Calculated properties

HSE gives Rb$_3$TlIn$_4$Se$_4$ [Cm] (remark: doubtful: the cell and its end members may not have kept one structure) an enthalpy of mixing ΔH$_{mix}$ from the Cmcm end members RbInSe and TlInSe of -6.577 meV per atom.